Calculated properties

| compound | space group | case | theory | remark | result |
|---|---|---|---|---|---|
| ZrCa3Si2O9 | P21/c, no. 14 | Zr-on-Si antisite (Zr_Si), site 4e at 0.17 0.62 0.68 | r2SCAN with HSE06 band edges | - | no. of unpaired electrons for defect charge +3 1; no. of unpaired electrons for defect charge +2 0.00; no. of unpaired electrons for defect charge +1 1; no. of unpaired electrons for defect charge 0 0.00; no. of unpaired electrons for defect charge -1 1; no. of unpaired electrons for defect charge -3 1 |
| (10-11)-oriented Sn4P3 surface | R-3m, no. 166 | P termination above Sn, Sn, P and Sn | DFT-r2SCAN | - | specific surface energy 0.49 J m-2 |
| InCa3P3 | Pnma, no. 62 | Ca-on-In antisite (Ca_In) | DFT-HSE06 | further charges may be stable | (-/0) charge transition level above the VBM 0.02 eV; (-/0) charge transition level below the CBM 1.66 eV |
| Ca2Sr2IrO6 | R-3c, no. 167 | randomly mixed alloy | DFT-r2SCAN | - | heat of formation -2.53 eV atom⁻¹ |
| (110)-oriented GaPt2Ca2 surface | C2/c, no. 15 | Ca termination above Pt | DFT-r2SCAN | - | direction-averaged surface stress (tensile positive) 0.9 N/m |
| Ni0.625Mg0.375TiO3 | R-3, no. 148 | randomly mixed alloy | DFT-HSE06 | - | theoretical E_gap 4.38 eV |
| MgSiP2 | Pna21 | (010) surface, ending in P over MgSi, from the bulk band edges | DFT-r2SCAN | - | EA 3.44 eV |
| GdV0.625Ga0.375O3 | Pnma, no. 62 | randomly mixed alloy | DFT-HSE06 | - | theoretical E_gap 2.49 eV |
| SrV(AsO4)2 | C2/m | (101) surface, ending in O over O and 2 O | r2SCAN+U | - | E_SS − E_V (filled surface states) 0.11 eV; direction-averaged surface stress (tensile positive) 2.0 N/m |
| (100)-oriented MgCa14Ba surface | Amm2, no. 38 | BaCa2Mg termination above Ca and, on the other side, Ca termination above 2 Ca, Ca and 4 Ca | DFT-r2SCAN | - | avg. surface energy γ_s 0.42 J m-2; half the trace of the mean surface stress tensor (tensile positive) 0.1 N/m |
| ScNi | Pm-3m | (111) surface, ending in half a plane of Ni over Sc | DFT-r2SCAN | - | work function Φ 3.31 eV |
| (10-1)-oriented NaPTeO5 surface | P-1, no. 2 | Na termination above O, from the bulk band edges | DFT-HSE06 | - | ionization potential (IP) 5.54 eV |
| (10-11)-oriented HoNaSe2 surface | R-3m, no. 166 | half a layer of Na termination above Se, from the bulk band edges | DFT-HSE06 | 4f levels left out | EA 2.80 eV |
| (211)-oriented Sn2ZnBeAs4 surface | I-4, no. 82 | Sn termination above As and ZnAs and, on the other side, As termination above Sn | DFT-r2SCAN | - | avg. surface energy γ_s 0.74 J m-2; half the trace of the mean surface stress tensor (tensile positive) 0.5 N/m |
| cubic ZnTe | - | Te-on-Zn antisite (Te_Zn) | DFT-HSE06 | further charges may be stable | (+/2+) charge transition level above the VBM 0.22 eV; (+/2+) charge transition level below the CBM 2.10 eV; (0/+) charge transition level above the VBM 0.55 eV; (0/+) charge transition level below the CBM 1.77 eV; (2-/0) charge transition level above the VBM 1.53 eV; (2-/0) charge transition level below the CBM 0.79 eV |
| In3AsSe6 | P-1, no. 2 | native In interstitial (In_i), in the growth that favours it most | r2SCAN+rVV10 with HSE06 band edges | further charges may be stable | charge-state +3 formation energy (E_F at the VB maximum) -0.51 eV; charge-state +2 formation energy (E_F at the VB maximum) 0.63 eV; charge-state +1 formation energy (E_F at the VB maximum) 0.78 eV |